Simulation summary

Crystal; Space group; Theory; Result
Y6As5Se; C2/m; r²SCAN; "average Bader charge of Y 1.82 e; average Bader charge of As -1.88 e; average Bader charge of Se -1.49 e"
Ag2MnS3; Cc; r²SCAN; "average Bader charge of Ag 0.50 e; average Bader charge of Mn 1.25 e; average Bader charge of S -0.75 e"
BaRhF5; C2/c; r²SCAN; "average Bader charge of Ba 1.76 e; average Bader charge of Rh 1.71 e; average Bader charge of F -0.69 e"
Pt3AuZn8; I4/mmm; r²SCAN; "average Bader charge of Pt -1.12 e; average Bader charge of Au -0.87 e; average Bader charge of Zn 0.53 e"
Hf2Fe2Al; Cmmm; r²SCAN; "average Bader charge of Hf 1.24 e; average Bader charge of Fe -1.14 e; average Bader charge of Al -0.20 e"
Nb3Rh4Zn; Pmma; r²SCAN; "average Bader charge of Nb 1.15 e; average Bader charge of Rh -0.91 e; average Bader charge of Zn 0.18 e"
Mg2Ga6Sn; Imm2; r²SCAN; "average Bader charge of Mg 1.56 e; average Bader charge of Ga -0.55 e; average Bader charge of Sn 0.16 e"
Mg8AuAl2; Immm; r²SCAN; "average Bader charge of Mg 1.41 e; average Bader charge of Au -4.14 e; average Bader charge of Al -3.57 e"
K3Bi3MnSe8; R-3m; r²SCAN+rVV10; "average Bader charge of K 0.80 e; average Bader charge of Bi 1.17 e; average Bader charge of Mn 1.21 e; average Bader charge of Se -0.89 e"
Mg2CuGa6; C2/m; r²SCAN; "average Bader charge of Mg 1.57 e; average Bader charge of Cu -0.56 e; average Bader charge of Ga -0.43 e"
CaRh6Ge3Sb; P-6m2; r²SCAN; "average Bader charge of Ca 1.42 e; average Bader charge of Rh -0.47 e; average Bader charge of Ge 0.24 e; average Bader charge of Sb 0.68 e"
Sc7As3; P63mc; r²SCAN; "average Bader charge of Sc 0.93 e; average Bader charge of As -2.17 e"